{"compound": "tetragonal CuCo₃Al₂", "space_group": "P4/mmm, tetragonal", "method": "PBEsol", "V/N [A^3/atom]": 11.1}
{"compound": "monoclinic InHBr", "space_group": "C2/m, monoclinic", "system": "(1 1 0) surface, 12.7 Å thin film", "method": "optB88-vdW", "remark": "doubtful: the cells may differ in a second way, such as a distortion that only some of them made, so their differences needn't come from the stated change", "E_vac − E_CBM [eV]": 3.33}
{"compound": "Cu3Au-type PtCu₃", "system": "platinum-site silver (Ag_{Pt}), 1 out of 8", "method": "optB88-vdW", "remark": "doubtful: it includes the strain energy of another functional's geometry", "ΔE_sub [eV]": 0.63}
{"compound": "trigonal Mo₃RuCo₂Si₃", "space_group": "P3m1, trigonal", "method": "MACE-MPA-0 (machine-learned potential)", "incompressibility [GPa]": 170}
{"compound": "tetragonal Zr₄PdAg", "space_group": "P4/mmm, tetragonal", "system": "(1 0 1) surface, 12.6 Å thin film", "method": "SevenNet-l3i5 (machine-learned potential)", "surface energy [J/m^2]": 1.50}
{"compound": "hexagonal Pt₃Al₂", "space_group": "P6₃/mmc, hexagonal", "system": "(0001) surface, 19.4 Å thin film", "method": "r²SCAN", "surface energy [J/m^2]": 1.15}
{"compound": "trigonal Zr₄SnSe₅Te₅", "space_group": "P3m1, trigonal", "system": "tellurium-site bismuth (Bi_{Te}) (site 5 of 5), 1 out of 15", "method": "r2SCAN+D3(BJ)", "electronic density of states near the Fermi level (within about 0.4 eV) [states/eV per atom]": 0.263}
{"compound": "rhombohedral perovskite LaCuO₃", "system": "lanthanum-site gadolinium (Gd_{La}), 1 out of 8", "method": "HSE06", "electronic density of states near the Fermi level (within about 0.4 eV) [states/eV per atom]": 0.097, "spin polarization P close to the Fermi level [%]": 24.97, "total spin moment per cell [μB]": 10.32, "maximum local spin moment [μB]": 6.951}